Simulation summary

Calculations on a bilayer of SnSSe (Se-Sn-S from the bottom) on SnSSe (S-Sn-Se from the bottom) in AbC CaB stacking (atomic planes listed from the bottom, A/B/C for anions and a/b/c for cations) with optB86b-vdW (remark: not checked against measurements; sensitive to the choice of valence shells) yield an energy relative to AbC AbC stacking of 87.07 meV per unit cell and an interlayer spacing between the facing atomic planes of 3.754 Å. Calculations on W on Hf's site next to a vacancy of Hf in HfZrO4 in Pc (polar orthorhombic phase, Hf and Zr in alternate (001) planes, charge -1, spin 1/2, about C1 symmetry, nucleus: Hf with 7 O at 2.02 to 2.29 Å, 3.26 Å from the atom with the most spin) with PBEsol on HSE06 geometries (remark: this charge is never the stable one) yield a net spin on the atom (in its Voronoi cell) of -0.002 electrons. Calculations on an O atom (bonded to 2 In, 1 Ga and 1 Zn; 3.62 Å from the defect) at interstitial H (charge -1; as a hydroxyl; nearest metals Ga at 2.4 Å, Zn at 2.6 Å, In at 2.8 Å, Ga at 3.0 Å and Ga at 3.1 Å) in amorphous In-Ga-Zn oxide (In:Ga:Zn = 2:3:1) with r2SCAN (remark: such values missed their lab check; a learned potential made the glass; metals trap two of the electrons, and in HSE06 such forms are almost never as stable as charge +1; includes a lasting rearrangement of the glass) yield a quadrupole coupling C_Q of ¹⁷O of 3.48 MHz and a field-gradient asymmetry η of 0.82. With HSE06 on r²SCAN geometries, we obtain for an O atom (bonded to 2 Ga and 1 Zn; 2.89 Å from the defect) at interstitial H (charge -1; as a hydroxyl; nearest metals Ga at 2.5 Å, In at 2.7 Å, In at 2.9 Å, In at 2.9 Å and In at 3.0 Å) in a-InGaZnO (In:Ga:Zn = 3:2:1) (remark: such values missed their lab check; a learned potential made the glass; it may ionize in a larger cell; metals trap two of the electrons, and in HSE06 such forms are almost never as stable as charge +1; includes a lasting rearrangement of the glass) a quadrupole coupling C_Q of ¹⁷O of 5.82 MHz.